Relaxed structures from a DFT study of a free-standing 1.88 nm thick (001) film of IrSi (Pnma); 24 atomic layers, both faces Si-terminated and cut 0.89 Å above the next Ir layer

They can include metastable forms, forms that only their symmetry keeps from distorting, and reference structures, such as a clean host or a free molecule. Many lattices were held, and may come from another functional.

A film (12 Ir and 12 Si atoms), relaxed in PBEsol:
24
Lattice="3.2566 0 0 0 5.5489 0 0 0 33" pbc="T T F"
Si 0.814 4.375 7.727
Ir 2.442 2.785 8.499
Ir 2.442 0.062 8.954
Si 0.814 1.743 9.884
Si 2.442 3.83 10.646
Ir 0.814 5.532 11.535
Ir 0.814 2.767 12.089
Si 2.442 1.021 12.986
Si 0.814 4.537 13.789
Ir 2.442 2.795 14.649
Ir 2.442 0.019 15.22
Si 0.814 1.765 16.101
Si 2.442 3.784 16.899
Ir 0.814 5.53 17.78
Ir 0.814 2.754 18.351
Si 2.442 1.012 19.211
Si 0.814 4.528 20.014
Ir 2.442 2.782 20.911
Ir 2.442 0.017 21.465
Si 0.814 1.719 22.354
Si 2.442 3.806 23.116
Ir 0.814 5.487 24.046
Ir 0.814 2.764 24.501
Si 2.442 1.174 25.273

A film (12 Ir and 12 Si atoms), relaxed in r2SCAN:
24
Lattice="3.2566 0 0 0 5.5489 0 0 0 33" pbc="T T F"
Si 0.814 4.355 7.681
Ir 2.442 2.774 8.467
Ir 2.442 0.048 8.908
Si 0.814 1.74 9.856
Si 2.442 3.819 10.615
Ir 0.814 5.532 11.514
Ir 0.814 2.768 12.059
Si 2.442 1.007 12.969
Si 0.814 4.529 13.774
Ir 2.442 2.773 14.647
Ir 2.442 0 15.203
Si 0.814 1.768 16.103
Si 2.442 3.781 16.897
Ir 0.814 0 17.797
Ir 0.814 2.776 18.353
Si 2.442 1.02 19.226
Si 0.814 4.542 20.031
Ir 2.442 2.781 20.941
Ir 2.442 0.017 21.486
Si 0.814 1.73 22.385
Si 2.442 3.809 23.144
Ir 0.814 5.501 24.092
Ir 0.814 2.775 24.533
Si 2.442 1.193 25.319
